1. AsBi₂Lu₃Pd₃ [P6̄2m]: GGA-PBEsol fully quasi-harmonic average linear thermal expansivity at room temperature using the PBEsol functional 21.4 ppm/K, PBEsol percentage of the other modes' thermal expansion cancelled at room temperature by phonons that stiffen on expansion 0.0 %
2. NbSnTa [Cmcm]: GGA-PBEsol fully quasi-harmonic average linear thermal expansivity at room temperature using the PBEsol functional 7.4 ppm/K, PBEsol percentage of the other modes' thermal expansion cancelled at room temperature by phonons that stiffen on expansion 0.0 %